Calculated properties

Compound & Space group & Case & Method & Remark & Result \\
\hline
rubidium hexafluoroscandate (Rb₃ScF₆) & #225 & - & r2SCAN meta-GGA & - & E_f -3.52 eV per atom \\
Co₇Fe₂HfZr₂ & #5 & - & r2SCAN meta-GGA & - & magnetic moment per atom 1.06 μ_B/atom \\
Br₅Li₂Mn & #8 & titanium at the manganese position, 1 in 4 & HSE06 hybrid DFT & doubtful: it includes the strain energy of another functional's geometry & substitution energy E_sub -2.29 eV \\
InAl3P4 & Cm & - & optB86b-vdW & - & calculated largest gap near EF 1.677 eV; calculated energy gap between occupied and unoccupied states 1.677 eV \\
AlCuZr & #187 & neutral copper-on-aluminum antisite defect, 36-atom cell, from the pure elements & DFT (PBEsol) & - & formation energy 1.20 eV \\
cubic perovskite BaNbO₃ & - & arsenic at the niobium position, 1 in 7 & PET-OMat-S (machine-learned potential) & - & substitution energy E_sub 4.18 eV \\
delta-Pd2Al3 & P-3m1 & Ag substituting for Pd, 5.56% Ag & DFT (PBEsol) & - & density of electronic states g(E) within roughly 0.4 eV on either side of the Fermi level 0.237 states/eV per atom \\
SiSnTe₂Zr₂ & #115 & - & HSE06 hybrid DFT & - & calculated energy gap between occupied and unoccupied states 0.000 eV \\